Relaxed structures from a DFT study of the ligand transfer F* + CH3COCl → Cl* + CH3COF, which hands Cl to a top Zr atom (originally bonded to 6 F) on β-ZrF4(100)

They can include metastable forms and reference structures, such as a clean host or a free molecule. Learned potentials proposed many of the starting structures, and made any amorphous part.

A slab (C2ClF128H3OZr32), relaxed in r2SCAN+rVV10 with the first 54 atoms held:
167
Lattice="12.5928 0 0 3.1541 12.1914 0 0 0 30" pbc="T T F"
F 8.293 0.229 6.013
F 3.203 1.425 6
F 3.574 6.325 6.014
F 11.076 7.521 6
F 10.513 4.226 6.604
F 6.764 6.041 6.618
F 5.794 10.322 6.604
F 14.638 12.137 6.618
F 1.495 4.386 6.896
F 9.369 10.482 6.896
F 5.878 0.895 7.079
F 13.751 6.991 7.079
F 4.005 3.724 7.285
F 11.879 9.819 7.285
Zr 4.113 1.719 7.613
Zr 2.83 5.574 7.57
Zr 11.987 7.815 7.613
Zr 10.704 11.67 7.57
F 10.845 2.102 8.087
F 6.126 8.197 8.088
F 8.74 5.354 8.188
F 4.021 11.45 8.188
F 11.486 5.972 8.32
F 6.767 12.068 8.32
F 4.787 5.819 8.4
F 12.66 11.915 8.4
Zr 11.532 0.152 8.48
Zr 10.416 4.125 8.471
Zr 6.812 6.248 8.48
Zr 5.697 10.221 8.471
F 7.436 0.999 9.049
F 2.662 2.151 9
F 2.717 7.094 9.049
F 10.536 8.247 9.001
F 0.376 1.393 9.327
F 5.309 2.244 9.284
F 8.855 3.015 9.265
F 12.305 3.808 9.312
F 6.688 4.335 9.289
F 8.249 7.488 9.327
F 13.182 8.34 9.285
F 4.135 9.111 9.265
F 7.586 9.904 9.312
F 14.561 10.431 9.289
F 2.225 4.56 9.396
F 10.1 10.656 9.396
F 10.72 0.757 10.428
Zr 7.088 2.545 10.386
Zr 1.327 2.974 10.4
F 10.132 5.055 10.414
F 6.001 6.853 10.428
Zr 2.369 8.641 10.386
Zr 9.201 9.069 10.4
F 5.413 11.15 10.414
F 1.833 1.195 11.442
F 14.082 7.047 11.438
F 9.701 7.285 11.45
F 6.216 0.958 11.454
F 8.642 1.646 11.49
F 3.091 3.345 11.505
F 8.027 4.056 11.46
F 13.4 4.643 11.544
F 3.92 7.737 11.485
F 10.964 9.427 11.493
F 3.309 10.153 11.461
F 8.663 10.742 11.535
F 12.279 2.463 11.563
F 5.622 3.477 11.556
F 7.56 8.557 11.561
F 13.499 9.57 11.558
Zr 9.38 5.387 12.346
Zr 4.661 11.491 12.344
F 12.21 0.101 12.366
Zr 10.607 1.464 12.367
F 10.287 3.485 12.395
F 7.493 6.194 12.369
Zr 5.885 7.563 12.366
F 5.57 9.587 12.385
F 12.963 11.781 12.745
F 5.097 5.683 12.756
F 11.391 5.681 12.774
F 6.666 11.781 12.773
F 2.696 5.184 13.15
F 10.559 11.263 13.103
F 4.615 1.785 13.161
Zr 4.305 3.816 13.176
Zr 13.406 5.995 13.155
F 12.476 7.885 13.151
Zr 12.172 9.914 13.173
Zr 8.677 12.074 13.158
F 1.505 0.678 13.953
F 6.907 1.212 14.015
F 9.287 1.774 13.981
F 13.085 4.052 14.036
F 8.61 4.323 14.026
F 9.383 6.743 13.964
F 2.181 7.376 13.963
F 4.573 7.893 13.968
F 8.372 10.142 14.038
F 3.899 10.443 14.021
F 11.798 1.873 14.083
F 2.68 2.853 14.067
F 6.232 3.623 14.071
F 7.089 7.971 14.071
F 10.539 8.928 14.056
F 14.085 9.763 14.081
F 4.826 0.178 15.098
Zr 0.969 2.327 15.143
Zr 7.819 2.702 15.129
F 4.202 4.623 15.114
F 12.748 6.291 15.098
Zr 8.85 8.395 15.135
Zr 3.1 8.838 15.129
F 12.008 10.718 15.099
F 9.613 3.182 16.088
F 4.887 9.255 16.101
F 0.238 0.664 16.209
F 2.605 1.479 16.232
F 6.052 2.187 16.209
F 1.902 3.928 16.244
F 8.056 6.751 16.189
F 3.511 7.039 16.184
F 10.469 7.53 16.235
F 13.929 8.315 16.219
F 8.264 0.953 16.271
F 9.748 9.984 16.26
F 12.2 3.043 16.5
F 7.402 4.202 16.542
F 7.448 9.135 16.472
F 2.683 10.338 16.514
Zr 4.478 1.097 17.035
Zr 3.366 5.147 17.035
Zr 12.374 7.21 17.041
F 11.499 5.334 17.127
Zr 11.217 11.211 17.064
F 5.416 5.713 17.222
F 6.702 11.447 17.165
F 13.269 11.574 17.223
F 4.111 3.198 17.342
F 14.11 6.073 17.435
F 11.932 9.255 17.36
F 9.344 12.151 17.43
Zr 10.636 3.571 17.918
Zr 7.341 5.733 17.917
Zr 5.989 9.548 17.944
Zr 15.206 11.899 17.91
F 11.048 1.504 18.118
F 9.305 5.352 18.206
F 4.445 10.97 18.207
F 7.082 7.646 18.468
F 4.606 8.375 18.561
F 8.989 2.929 18.672
F 4.208 1.125 18.913
O 0.822 1.237 18.913
F 3.455 5.174 18.92
F 12.181 7.169 18.911
F 11.276 11.282 18.939
F 11.74 3.811 19.449
F 6.829 4.944 19.543
F 6.814 10.122 19.546
H 1.79 3.473 19.594
F 14.684 11.225 19.589
C 1.402 1.43 19.969
C 1.972 2.732 20.365
H 3.04 2.616 20.555
Cl 1.582 0.154 21.113
H 1.501 3.05 21.297

A slab (C2ClF128H3OZr32), relaxed in r2SCAN+rVV10 with the first 54 atoms held:
167
Lattice="12.5928 0 0 3.1541 12.1914 0 0 0 30" pbc="T T F"
F 8.293 0.229 6.013
F 3.203 1.425 6
F 3.574 6.325 6.014
F 11.076 7.521 6
F 10.513 4.226 6.604
F 6.764 6.041 6.618
F 5.794 10.322 6.604
F 14.638 12.137 6.618
F 1.495 4.386 6.896
F 9.369 10.482 6.896
F 5.878 0.895 7.079
F 13.751 6.991 7.079
F 4.005 3.724 7.285
F 11.879 9.819 7.285
Zr 4.113 1.719 7.613
Zr 2.83 5.574 7.57
Zr 11.987 7.815 7.613
Zr 10.704 11.67 7.57
F 10.845 2.102 8.087
F 6.126 8.197 8.088
F 8.74 5.354 8.188
F 4.021 11.45 8.188
F 11.486 5.972 8.32
F 6.767 12.068 8.32
F 4.787 5.819 8.4
F 12.66 11.915 8.4
Zr 11.532 0.152 8.48
Zr 10.416 4.125 8.471
Zr 6.812 6.248 8.48
Zr 5.697 10.221 8.471
F 7.436 0.999 9.049
F 2.662 2.151 9
F 2.717 7.094 9.049
F 10.536 8.247 9.001
F 0.376 1.393 9.327
F 5.309 2.244 9.284
F 8.855 3.015 9.265
F 12.305 3.808 9.312
F 6.688 4.335 9.289
F 8.249 7.488 9.327
F 13.182 8.34 9.285
F 4.135 9.111 9.265
F 7.586 9.904 9.312
F 14.561 10.431 9.289
F 2.225 4.56 9.396
F 10.1 10.656 9.396
F 10.72 0.757 10.428
Zr 7.088 2.545 10.386
Zr 1.327 2.974 10.4
F 10.132 5.055 10.414
F 6.001 6.853 10.428
Zr 2.369 8.641 10.386
Zr 9.201 9.069 10.4
F 5.413 11.15 10.414
F 1.833 1.195 11.442
F 14.081 7.047 11.437
F 9.701 7.286 11.45
F 6.218 0.958 11.456
F 8.642 1.647 11.488
F 3.09 3.346 11.505
F 8.027 4.057 11.457
F 13.4 4.643 11.544
F 3.92 7.737 11.486
F 10.966 9.427 11.491
F 3.309 10.153 11.461
F 8.664 10.742 11.536
F 12.28 2.463 11.563
F 5.622 3.477 11.556
F 7.559 8.558 11.56
F 13.5 9.569 11.56
Zr 9.38 5.386 12.345
Zr 4.66 11.491 12.345
F 12.21 0.101 12.368
Zr 10.608 1.464 12.368
F 10.287 3.485 12.395
F 7.493 6.195 12.367
Zr 5.885 7.563 12.366
F 5.569 9.587 12.385
F 12.963 11.78 12.743
F 5.097 5.683 12.761
F 11.391 5.681 12.773
F 6.665 11.78 12.774
F 10.561 11.264 13.101
F 4.614 1.784 13.158
Zr 4.305 3.815 13.179
F 2.695 5.184 13.155
Zr 13.406 5.995 13.155
F 12.476 7.884 13.154
Zr 12.172 9.914 13.172
Zr 8.676 12.074 13.159
F 1.503 0.679 13.955
F 6.902 1.204 14.027
F 9.281 1.769 13.975
F 13.082 4.051 14.035
F 8.603 4.322 14.018
F 9.384 6.741 13.963
F 2.182 7.381 13.954
F 4.576 7.894 13.97
F 8.374 10.145 14.042
F 3.897 10.442 14.022
F 11.795 1.876 14.084
F 2.677 2.849 14.065
F 6.232 3.616 14.071
F 7.091 7.972 14.069
F 10.538 8.929 14.052
F 14.083 9.765 14.084
F 4.817 0.183 15.098
Zr 0.968 2.333 15.146
Zr 7.821 2.701 15.131
F 4.201 4.611 15.118
F 12.757 6.286 15.101
Zr 8.853 8.393 15.133
Zr 3.097 8.836 15.127
F 12.008 10.72 15.099
F 9.622 3.188 16.062
F 4.887 9.259 16.1
F 0.231 0.657 16.198
F 2.6 1.483 16.241
F 6.053 2.192 16.218
F 1.903 3.93 16.241
F 8.06 6.756 16.189
F 3.506 7.034 16.175
F 10.476 7.523 16.228
F 13.929 8.312 16.219
F 8.273 0.951 16.274
F 9.75 9.974 16.26
F 12.201 3.039 16.508
F 7.411 4.207 16.534
F 7.448 9.137 16.467
F 2.685 10.335 16.518
Zr 4.478 1.1 17.032
Zr 3.369 5.147 17.045
Zr 12.378 7.205 17.046
F 11.504 5.33 17.139
Zr 11.214 11.207 17.063
F 5.431 5.72 17.178
F 6.694 11.446 17.16
F 13.268 11.553 17.247
F 4.108 3.199 17.369
F 14.115 6.069 17.445
F 11.93 9.25 17.358
F 9.344 12.143 17.409
Zr 10.618 3.569 17.913
Zr 7.336 5.736 17.912
Zr 5.986 9.546 17.933
Zr 15.204 11.908 17.899
F 11.024 1.5 18.108
F 9.299 5.358 18.203
F 4.443 10.974 18.219
F 7.078 7.656 18.465
F 8.944 2.926 18.61
F 4.599 8.381 18.553
F 4.247 1.081 18.913
O 0.814 1.254 18.861
F 3.534 5.277 18.917
F 12.195 7.177 18.917
F 11.258 11.272 18.939
F 11.633 3.813 19.494
F 6.816 4.96 19.54
F 6.764 10.149 19.558
F 14.736 11.273 19.619
C 1.436 1.429 19.898
Cl 2.105 2.987 20.171
H 5.843 12.169 20.683
C 1.706 0.402 20.924
H 4.116 11.801 20.872
H 1.765 0.843 21.915

A slab (C2ClF128H3OZr32), relaxed in r2SCAN+rVV10 with the first 54 atoms held:
167
Lattice="12.5928 0 0 3.1541 12.1914 0 0 0 30" pbc="T T F"
F 8.293 0.229 6.013
F 3.203 1.425 6
F 3.574 6.325 6.014
F 11.076 7.521 6
F 10.513 4.226 6.604
F 6.764 6.041 6.618
F 5.794 10.322 6.604
F 14.638 12.137 6.618
F 1.495 4.386 6.896
F 9.369 10.482 6.896
F 5.878 0.895 7.079
F 13.751 6.991 7.079
F 4.005 3.724 7.285
F 11.879 9.819 7.285
Zr 4.113 1.719 7.613
Zr 2.83 5.574 7.57
Zr 11.987 7.815 7.613
Zr 10.704 11.67 7.57
F 10.845 2.102 8.087
F 6.126 8.197 8.088
F 8.74 5.354 8.188
F 4.021 11.45 8.188
F 11.486 5.972 8.32
F 6.767 12.068 8.32
F 4.787 5.819 8.4
F 12.66 11.915 8.4
Zr 11.532 0.152 8.48
Zr 10.416 4.125 8.471
Zr 6.812 6.248 8.48
Zr 5.697 10.221 8.471
F 7.436 0.999 9.049
F 2.662 2.151 9
F 2.717 7.094 9.049
F 10.536 8.247 9.001
F 0.376 1.393 9.327
F 5.309 2.244 9.284
F 8.855 3.015 9.265
F 12.305 3.808 9.312
F 6.688 4.335 9.289
F 8.249 7.488 9.327
F 13.182 8.34 9.285
F 4.135 9.111 9.265
F 7.586 9.904 9.312
F 14.561 10.431 9.289
F 2.225 4.56 9.396
F 10.1 10.656 9.396
F 10.72 0.757 10.428
Zr 7.088 2.545 10.386
Zr 1.327 2.974 10.4
F 10.132 5.055 10.414
F 6.001 6.853 10.428
Zr 2.369 8.641 10.386
Zr 9.201 9.069 10.4
F 5.413 11.15 10.414
F 1.832 1.195 11.443
F 14.081 7.047 11.438
F 9.702 7.286 11.45
F 6.216 0.959 11.456
F 8.643 1.647 11.488
F 3.091 3.345 11.503
F 8.028 4.056 11.459
F 13.399 4.642 11.546
F 3.92 7.739 11.485
F 10.967 9.427 11.489
F 3.309 10.155 11.459
F 8.664 10.741 11.536
F 12.279 2.463 11.563
F 5.622 3.478 11.556
F 7.56 8.557 11.561
F 13.5 9.569 11.558
Zr 9.381 5.387 12.345
Zr 4.661 11.491 12.344
F 12.21 0.102 12.369
Zr 10.608 1.464 12.368
F 10.288 3.485 12.395
F 7.494 6.194 12.367
Zr 5.886 7.563 12.366
F 5.57 9.587 12.384
F 12.964 11.78 12.743
F 5.097 5.683 12.756
F 11.391 5.681 12.776
F 6.665 11.781 12.771
F 2.695 5.184 13.148
F 10.56 11.264 13.099
F 4.614 1.786 13.161
Zr 4.304 3.816 13.176
Zr 13.406 5.994 13.157
F 12.476 7.883 13.153
Zr 12.172 9.913 13.17
Zr 8.675 12.074 13.162
F 1.505 0.677 13.958
F 6.904 1.21 14.018
F 9.283 1.77 13.975
F 13.082 4.053 14.04
F 8.607 4.323 14.022
F 9.383 6.742 13.964
F 2.182 7.377 13.959
F 4.576 7.893 13.968
F 10.537 8.928 14.048
F 8.373 10.143 14.04
F 3.895 10.441 14.017
F 11.798 1.877 14.088
F 2.674 2.851 14.061
F 6.232 3.622 14.07
F 7.091 7.97 14.071
F 14.082 9.762 14.083
F 4.823 0.179 15.099
Zr 0.973 2.33 15.148
Zr 7.818 2.701 15.125
F 4.198 4.618 15.112
F 12.755 6.287 15.105
Zr 8.853 8.395 15.135
Zr 3.101 8.836 15.127
F 12.004 10.72 15.094
F 9.632 3.18 16.062
F 4.886 9.262 16.097
F 0.235 0.66 16.209
F 2.606 1.49 16.24
F 6.052 2.194 16.211
F 1.902 3.936 16.239
F 8.067 6.757 16.191
F 3.51 7.035 16.175
F 10.484 7.521 16.227
F 13.934 8.312 16.222
F 8.272 0.958 16.267
F 9.757 9.965 16.262
F 12.209 3.037 16.522
F 7.422 4.199 16.54
F 7.446 9.145 16.465
F 2.687 10.336 16.514
Zr 4.482 1.105 17.047
Zr 3.37 5.15 17.041
Zr 12.381 7.21 17.046
F 11.512 5.328 17.149
Zr 11.22 11.211 17.056
F 5.437 5.714 17.171
F 6.692 11.461 17.187
F 13.276 11.577 17.206
F 4.112 3.211 17.36
F 11.94 9.257 17.361
F 9.355 12.136 17.392
F 14.115 6.072 17.453
Zr 10.612 3.571 17.899
Zr 7.335 5.738 17.91
Zr 5.988 9.553 17.942
Zr 15.201 11.897 17.903
F 11.038 1.502 18.123
F 9.303 5.348 18.197
F 4.432 10.968 18.233
F 7.081 7.651 18.455
F 4.604 8.374 18.548
F 8.955 2.919 18.625
F 4.342 1.116 18.925
O 0.818 1.19 18.932
F 3.547 5.287 18.914
F 12.178 7.18 18.916
F 11.294 11.3 18.93
F 11.654 3.765 19.488
F 6.837 4.985 19.557
F 6.808 10.1 19.555
F 14.659 11.219 19.586
C 0.974 1.751 20.004
Cl 2.101 3.046 20.081
H 12.162 0.617 21.12
C 12.881 1.418 21.27
H 12.396 2.318 21.65
H 1.042 1.122 22.004

A slab (C2ClF128H3OZr32), relaxed in r2SCAN+rVV10 with the first 54 atoms held:
167
Lattice="12.5928 0 0 3.1541 12.1914 0 0 0 30" pbc="T T F"
F 8.293 0.229 6.013
F 3.203 1.425 6
F 3.574 6.325 6.014
F 11.076 7.521 6
F 10.513 4.226 6.604
F 6.764 6.041 6.618
F 5.794 10.322 6.604
F 14.638 12.137 6.618
F 1.495 4.386 6.896
F 9.369 10.482 6.896
F 5.878 0.895 7.079
F 13.751 6.991 7.079
F 4.005 3.724 7.285
F 11.879 9.819 7.285
Zr 4.113 1.719 7.613
Zr 2.83 5.574 7.57
Zr 11.987 7.815 7.613
Zr 10.704 11.67 7.57
F 10.845 2.102 8.087
F 6.126 8.197 8.088
F 8.74 5.354 8.188
F 4.021 11.45 8.188
F 11.486 5.972 8.32
F 6.767 12.068 8.32
F 4.787 5.819 8.4
F 12.66 11.915 8.4
Zr 11.532 0.152 8.48
Zr 10.416 4.125 8.471
Zr 6.812 6.248 8.48
Zr 5.697 10.221 8.471
F 7.436 0.999 9.049
F 2.662 2.151 9
F 2.717 7.094 9.049
F 10.536 8.247 9.001
F 0.376 1.393 9.327
F 5.309 2.244 9.284
F 8.855 3.015 9.265
F 12.305 3.808 9.312
F 6.688 4.335 9.289
F 8.249 7.488 9.327
F 13.182 8.34 9.285
F 4.135 9.111 9.265
F 7.586 9.904 9.312
F 14.561 10.431 9.289
F 2.225 4.56 9.396
F 10.1 10.656 9.396
F 10.72 0.757 10.428
Zr 7.088 2.545 10.386
Zr 1.327 2.974 10.4
F 10.132 5.055 10.414
F 6.001 6.853 10.428
Zr 2.369 8.641 10.386
Zr 9.201 9.069 10.4
F 5.413 11.15 10.414
F 1.832 1.194 11.443
F 14.084 7.047 11.438
F 9.701 7.285 11.45
F 6.214 0.958 11.454
F 8.641 1.646 11.491
F 3.091 3.342 11.503
F 8.027 4.056 11.46
F 13.399 4.642 11.544
F 3.921 7.738 11.485
F 10.964 9.428 11.494
F 3.309 10.153 11.461
F 8.664 10.742 11.534
F 12.278 2.463 11.563
F 5.622 3.476 11.556
F 7.56 8.558 11.561
F 13.499 9.571 11.557
Zr 9.38 5.387 12.346
Zr 4.661 11.49 12.344
F 12.209 0.101 12.368
Zr 10.608 1.464 12.368
F 10.287 3.486 12.396
F 7.494 6.194 12.369
Zr 5.886 7.564 12.366
F 5.57 9.587 12.385
F 12.962 11.781 12.745
F 5.098 5.683 12.756
F 11.391 5.681 12.772
F 6.666 11.781 12.774
F 2.696 5.184 13.145
F 12.477 7.884 13.147
F 10.559 11.262 13.106
F 4.614 1.786 13.164
Zr 4.305 3.816 13.175
Zr 13.406 5.995 13.155
Zr 12.173 9.913 13.174
Zr 8.677 12.074 13.158
F 1.504 0.678 13.953
F 6.907 1.214 14.012
F 9.288 1.774 13.982
F 13.085 4.056 14.039
F 8.61 4.323 14.027
F 9.384 6.743 13.965
F 2.18 7.371 13.969
F 4.572 7.893 13.967
F 8.373 10.139 14.035
F 3.899 10.444 14.021
F 11.799 1.875 14.083
F 2.678 2.854 14.066
F 6.23 3.625 14.074
F 7.087 7.97 14.071
F 10.544 8.927 14.06
F 14.087 9.76 14.079
F 4.831 0.174 15.099
Zr 0.97 2.327 15.143
Zr 7.819 2.702 15.129
F 4.198 4.626 15.112
F 12.741 6.294 15.097
Zr 8.85 8.395 15.135
Zr 3.101 8.838 15.13
F 12.012 10.718 15.098
F 9.611 3.179 16.092
F 4.888 9.257 16.1
F 0.241 0.666 16.212
F 2.608 1.477 16.23
F 6.054 2.185 16.209
F 1.902 3.924 16.248
F 8.053 6.75 16.188
F 3.512 7.043 16.186
F 10.464 7.531 16.24
F 13.928 8.316 16.22
F 8.263 0.951 16.269
F 9.748 9.987 16.257
F 12.198 3.045 16.498
F 7.402 4.2 16.544
F 7.449 9.134 16.472
F 2.683 10.34 16.512
Zr 4.479 1.097 17.036
Zr 3.366 5.148 17.034
Zr 12.374 7.211 17.04
F 11.498 5.335 17.128
Zr 11.217 11.212 17.064
F 5.415 5.714 17.22
F 6.703 11.446 17.168
F 13.27 11.576 17.222
F 4.114 3.199 17.339
F 14.11 6.073 17.43
F 11.931 9.256 17.359
F 9.345 12.151 17.435
Zr 10.639 3.571 17.919
Zr 7.341 5.733 17.917
Zr 5.99 9.547 17.944
Zr 15.205 11.898 17.911
F 11.051 1.504 18.12
F 9.304 5.352 18.207
F 4.444 10.967 18.207
F 7.084 7.646 18.469
F 4.607 8.372 18.558
F 8.996 2.929 18.681
F 4.203 1.129 18.913
O 0.822 1.229 18.923
F 3.453 5.173 18.918
F 12.186 7.17 18.911
F 11.278 11.281 18.938
F 11.75 3.81 19.446
F 6.825 4.944 19.542
F 6.81 10.121 19.549
H 1.837 3.448 19.597
F 14.681 11.22 19.588
C 1.401 1.416 19.981
C 1.974 2.715 20.384
H 3.028 2.591 20.631
Cl 1.573 0.135 21.122
H 1.456 3.053 21.284

A slab (C2ClF128H3OZr32), relaxed in r2SCAN+rVV10 with the first 54 atoms held:
167
Lattice="12.5928 0 0 3.1541 12.1914 0 0 0 30" pbc="T T F"
F 8.293 0.229 6.013
F 3.203 1.425 6
F 3.574 6.325 6.014
F 11.076 7.521 6
F 10.513 4.226 6.604
F 6.764 6.041 6.618
F 5.794 10.322 6.604
F 14.638 12.137 6.618
F 1.495 4.386 6.896
F 9.369 10.482 6.896
F 5.878 0.895 7.079
F 13.751 6.991 7.079
F 4.005 3.724 7.285
F 11.879 9.819 7.285
Zr 4.113 1.719 7.613
Zr 2.83 5.574 7.57
Zr 11.987 7.815 7.613
Zr 10.704 11.67 7.57
F 10.845 2.102 8.087
F 6.126 8.197 8.088
F 8.74 5.354 8.188
F 4.021 11.45 8.188
F 11.486 5.972 8.32
F 6.767 12.068 8.32
F 4.787 5.819 8.4
F 12.66 11.915 8.4
Zr 11.532 0.152 8.48
Zr 10.416 4.125 8.471
Zr 6.812 6.248 8.48
Zr 5.697 10.221 8.471
F 7.436 0.999 9.049
F 2.662 2.151 9
F 2.717 7.094 9.049
F 10.536 8.247 9.001
F 0.376 1.393 9.327
F 5.309 2.244 9.284
F 8.855 3.015 9.265
F 12.305 3.808 9.312
F 6.688 4.335 9.289
F 8.249 7.488 9.327
F 13.182 8.34 9.285
F 4.135 9.111 9.265
F 7.586 9.904 9.312
F 14.561 10.431 9.289
F 2.225 4.56 9.396
F 10.1 10.656 9.396
F 10.72 0.757 10.428
Zr 7.088 2.545 10.386
Zr 1.327 2.974 10.4
F 10.132 5.055 10.414
F 6.001 6.853 10.428
Zr 2.369 8.641 10.386
Zr 9.201 9.069 10.4
F 5.413 11.15 10.414
F 1.832 1.194 11.443
F 14.081 7.047 11.438
F 9.702 7.286 11.45
F 6.216 0.958 11.456
F 8.643 1.647 11.488
F 3.091 3.344 11.502
F 8.028 4.056 11.458
F 13.399 4.642 11.545
F 3.92 7.738 11.485
F 10.967 9.428 11.491
F 3.309 10.155 11.46
F 8.664 10.741 11.537
F 12.279 2.463 11.563
F 5.622 3.478 11.556
F 7.56 8.557 11.561
F 13.499 9.569 11.559
Zr 9.381 5.387 12.345
Zr 4.661 11.491 12.344
F 12.21 0.102 12.37
Zr 10.608 1.464 12.368
F 10.288 3.486 12.395
F 7.494 6.195 12.366
Zr 5.886 7.563 12.366
F 5.57 9.587 12.384
F 12.962 11.78 12.742
F 5.097 5.684 12.756
F 11.391 5.682 12.774
F 6.665 11.781 12.773
F 2.695 5.184 13.145
F 10.559 11.264 13.104
F 4.613 1.786 13.159
Zr 4.304 3.816 13.175
Zr 13.406 5.994 13.157
F 12.476 7.884 13.154
Zr 12.172 9.913 13.171
Zr 8.675 12.074 13.161
F 1.504 0.679 13.958
F 6.904 1.212 14.015
F 9.284 1.77 13.974
F 13.082 4.053 14.039
F 8.605 4.322 14.02
F 9.383 6.742 13.964
F 2.181 7.376 13.96
F 4.574 7.894 13.967
F 10.537 8.928 14.049
F 8.372 10.142 14.041
F 3.898 10.443 14.02
F 11.798 1.878 14.088
F 2.674 2.852 14.06
F 6.23 3.622 14.07
F 7.09 7.969 14.071
F 14.086 9.762 14.081
F 4.825 0.18 15.099
Zr 0.973 2.331 15.147
Zr 7.817 2.701 15.124
F 4.196 4.621 15.11
F 12.753 6.288 15.105
Zr 8.852 8.395 15.135
Zr 3.101 8.837 15.126
F 12.009 10.716 15.096
F 9.631 3.182 16.06
F 4.886 9.261 16.099
F 0.234 0.662 16.209
F 2.607 1.491 16.238
F 6.054 2.193 16.212
F 1.903 3.936 16.238
F 8.068 6.755 16.192
F 3.508 7.037 16.175
F 10.482 7.523 16.228
F 13.932 8.313 16.221
F 8.274 0.956 16.264
F 9.757 9.968 16.261
F 12.207 3.04 16.521
F 7.422 4.201 16.536
F 7.447 9.143 16.468
F 2.685 10.337 16.512
Zr 4.482 1.106 17.046
Zr 3.37 5.151 17.039
Zr 12.38 7.21 17.046
F 11.505 5.33 17.148
Zr 11.219 11.211 17.056
F 5.437 5.719 17.162
F 6.693 11.46 17.183
F 13.275 11.579 17.212
F 4.114 3.213 17.357
F 14.114 6.07 17.449
F 11.94 9.257 17.362
F 9.355 12.137 17.393
Zr 10.611 3.571 17.898
Zr 7.332 5.737 17.909
Zr 5.989 9.553 17.943
Zr 15.202 11.897 17.902
F 11.045 1.504 18.127
F 9.298 5.342 18.204
F 4.432 10.966 18.228
F 7.084 7.649 18.461
F 8.954 2.91 18.617
F 4.608 8.373 18.552
F 4.338 1.119 18.923
O 0.827 1.186 18.931
F 3.55 5.292 18.911
F 12.183 7.176 18.917
F 11.289 11.296 18.931
F 11.647 3.773 19.49
F 6.816 4.96 19.54
F 6.806 10.111 19.553
F 14.667 11.215 19.586
C 0.993 1.74 20.005
Cl 2.098 3.054 20.073
H 12.359 0.466 21.174
C 12.904 1.401 21.271
H 12.212 2.218 21.491
H 1.036 1.361 22.083
